When the gas-phase dissociation ZnHMe → ZnH + CH3 is calculated with B2GP-PLYP-D3(BJ)//ωB97X-D3(BJ) (remark: not checked against measurements), the bond dissociation energy at 0 K is 3.07 eV.

We ran ωB97M-V//ωB97X-D3(BJ) on the reaction AlH2(CF3)(g) → AlH2(g) + CF3(g) (remark: not checked against measurements) and found that its bond dissociation energy at 0 K is 3.52 eV.

We ran PBE0-D3(BJ)//ωB97X-D3(BJ) on the reaction SiH(CF3)(g) → Si(CF3)(g) + H(g) (remark: not checked against measurements) and found that its bond dissociation energy at 0 K is 3.10 eV.

When the gas-phase dissociation Hf(NHMe)(OMe)3 → Hf(OMe)3 + NHMe is calculated with ωB97M-V//ωB97X-D3(BJ) (remark: not checked against measurements), the bond dissociation energy at 0 K is 4.18 eV.

When the gas-phase dissociation PH2(OSiMe3) → PH(OSiMe3) + H is calculated with CCSD(T)//ωB97X-D3(BJ) (remark: not checked against measurements), the bond dissociation energy at 0 K is 3.25 eV.

We ran ωB97M-V//ωB97X-D3(BJ) on the gas-phase dissociation HfCp(NMe2) → Hf(NMe2) + Cp (remark: not checked against measurements; spin-contaminated) and found that its bond dissociation energy at 0 K is 4.18 eV.

We ran r2SCAN-D4//ωB97X-D3(BJ) on the reaction W(CO)3(N2)(g) → W(CO)3(g) + N2(g) (remark: not checked against measurements) and found that its bond dissociation energy at 0 K is 1.25 eV.

We ran PBE0-D3(BJ)//ωB97X-D3(BJ) on the reaction ZrCl3(NH2)(g) → ZrCl2(NH2)(g) + Cl(g) (remark: not checked against measurements) and found that its bond dissociation energy at 0 K is 4.92 eV.

When the gas-phase dissociation IrCp(C2Me2) → IrCp + MeC≡CMe (C2Me2: 2-butyne) is calculated with ωB97M-V//ωB97X-D3(BJ) (remark: not checked against measurements), the bond dissociation energy at 0 K is 4.22 eV.

We ran B2GP-PLYP-D3(BJ)//ωB97X-D3(BJ) on the gas-phase dissociation GeMe2Br2 → GeMeBr2 + CH3 (remark: not checked against measurements) and found that its bond dissociation energy at 0 K is 3.26 eV.

We ran B2GP-PLYP-D3(BJ)//ωB97X-D3(BJ) on the reaction CuCl(N2)(g) → Cu(N2)(g) + Cl(g) (remark: not checked against measurements; a ligand is only loosely held, with no true bond) and found that its bond dissociation energy at 0 K is 4.80 eV.

We ran PBE0-D3(BJ)//ωB97X-D3(BJ) on the gas-phase dissociation SnH(OMe)3 → SnH(OMe)2 + OCH3 (remark: not checked against measurements) and found that its bond dissociation energy at 0 K is 3.02 eV.

We ran B2GP-PLYP-D3(BJ)//ωB97X-D3(BJ) on the gas-phase dissociation SeCl(NMe2) → SeCl + NMe2 (remark: not checked against measurements) and found that its bond dissociation energy at 0 K is 2.36 eV.

When the gas-phase dissociation Rh(iPr-amd)(CO) → Rh(iPr-amd) + CO (iPr-amd: N,N'-diisopropylacetamidinato) is calculated with ωB97M-V//ωB97X-D3(BJ) (remark: not checked against measurements; far from the other functionals; a ground state's spin is unsure; spin-contaminated), the bond dissociation energy at 0 K is 2.14 eV.

When the gas-phase dissociation AlMe(OH) → AlMe + OH is calculated with CCSD(T)//ωB97X-D3(BJ) (remark: not checked against measurements), the bond dissociation energy at 0 K is 3.95 eV.

We ran PBE0-D3(BJ)//ωB97X-D3(BJ) on the reaction PO(OH)2(g) → PO(OH)(g) + OH(g) (remark: not checked against measurements) and found that its bond dissociation energy at 0 K is 2.49 eV.

When the gas-phase dissociation MoO(acac)2 → Mo(acac)2 + O (acac: acetylacetonato) is calculated with B2GP-PLYP-D3(BJ)//ωB97X-D3(BJ) (remark: not checked against measurements), the bond dissociation energy at 0 K is 6.25 eV.

We ran PBE0-D3(BJ)//ωB97X-D3(BJ) on the reaction RuOCl3(g) → RuCl3(g) + O(g) (remark: not checked against measurements) and found that its bond dissociation energy at 0 K is 4.00 eV.

When the gas-phase dissociation BBr3(SMe2) → BBr2(SMe2) + Br is calculated with CCSD(T)//ωB97X-D3(BJ) (remark: not checked against measurements), the bond dissociation energy at 0 K is 3.93 eV.

When the gas-phase dissociation BH2(NEt2) → BH(NEt2) + H is calculated with CCSD(T)//ωB97X-D3(BJ) (remark: not checked against measurements), the bond dissociation energy at 0 K is 4.52 eV.

We ran r2SCAN-D4//ωB97X-D3(BJ) on the reaction RuCl2(OH)(g) → RuCl2(g) + OH(g) (remark: not checked against measurements; a ground state's spin is unsure) and found that its bond dissociation energy at 0 K is 2.76 eV.

We ran PBE0-D3(BJ)//ωB97X-D3(BJ) on the reaction GeHBr(g) → GeBr(g) + H(g) (remark: not checked against measurements) and found that its bond dissociation energy at 0 K is 2.66 eV.

We ran ωB97M-V//ωB97X-D3(BJ) on the reaction GeH2(AsH3)(g) → GeH(AsH3)(g) + H(g) (remark: not checked against measurements) and found that its bond dissociation energy at 0 K is 2.94 eV.

We ran CCSD(T)//ωB97X-D3(BJ) on the reaction SnH(OH)2(g) → Sn(OH)2(g) + H(g) (remark: not checked against measurements) and found that its bond dissociation energy at 0 K is 0.87 eV.